Simulation summary

According to DFT (PBEsol), InAlN2 (space group R-3m, #166) (+3.6% biaxial strain in the (0001) plane, other dimensions held) has an E_strain of 40.90 meV per atom and a ⟨σ_∥⟩ (tension positive) of 16.53 GPa.

According to r2SCAN+rVV10, SnGe3S4 (space group Pm) (-1.2% biaxial strain in the (001) plane) has an E_strain of 1.983 meV per atom and a ⟨σ_∥⟩ (tension positive) of -1.232 GPa.